DFT results

Crystal, System, Method, Remark, Result
a-HfO₂ (6.7 OH/nm²), "reaction O-H* + ZnEt2 → O-ZnEt* + C2H6 (ZnEt2 = diethylzinc) at a full inhibitor layer of (dimethylamino)trimethylsilane (bound by SiMe3(NMe2) + H* → SiC3H9* + C2H7N; 2.5 per nm²), 1.19 nm² periodic slab model", ωB97M-V//r²SCAN+rVV10, not checked against measurements; one patch of a glass that a learned potential made, "apparent activation energy relative to the separated reactants -0.03 eV; Ea from the adsorbed state 0.66 eV; ΔE‡ shift of the TS level by the inhibitor (inhibited − uninhibited, best site on each) 0.24 eV; final-state energy with products adsorbed, relative to reactants at infinite separation -1.93 eV; reaction energy from the separated reactants to the separated products -1.67 eV"
clean (100)-oriented TiN surface, "reaction [C3H3N2]* + Ru(EtCp)2 → EtCp* + [C3H3N2]Ru(EtCp)* (Ru(EtCp)2 = bis(ethylcyclopentadienyl)ruthenium) at a full inhibitor layer of imidazole (bound by imidazole → C3H3N2* + ½ H2; 3.9 per nm²), less one molecule per cell,, 1.78 nm² periodic slab model", optB88-vdW//r²SCAN+rVV10, "not checked against measurements; a lower path may exist; from a constrained structure, not a true saddle; the constraint may raise the top", apparent activation energy relative to the separated reactants -0.01 eV; Ea from the adsorbed state 1.59 eV
amorphous WO₃ with 4.1 OH per nm² (a model of tungsten's native oxide) on which MoOCl₄ has reacted with a surface O-H* to give O-MoOCl₃* and HCl, "reaction MoOCl3* + H2 → MoHCl3(OH)*, 1.46 nm² periodic slab model", rev-vdW-DF2//r²SCAN+rVV10, not checked against measurements; one patch of a glass that a learned potential made; the precursor's own reaction is doubtful, "apparent activation energy relative to the separated reactants 1.99 eV; final-state energy with products adsorbed, relative to reactants at infinite separation 0.68 eV"
a-SiO₂ (4.1 OH/nm²), "reaction [C6H5O]* + Ru(tmm)(CO)3 → [C6H5O]Ru(tmm)(CO)2* + CO (Ru(tmm)(CO)3 = tricarbonyl(trimethylenemethane)ruthenium) at a full inhibitor layer of phenol (bound by phenol + OH* → C6H5O* + H2O; 4.1 per nm²), less one molecule per cell,, 1.45 nm² periodic slab model", ωB97M-V//r²SCAN+rVV10, "not checked against measurements; from a constrained structure, not a true saddle; one patch of a glass that a learned potential made; the slab has a lower form", apparent activation energy relative to the separated reactants 1.56 eV; Ea from the adsorbed state 2.27 eV